MgAu4Ga (space group Cmmm) was studied in r2SCAN, where its average interband ε₂ between 800 and 2500 nm equals 31.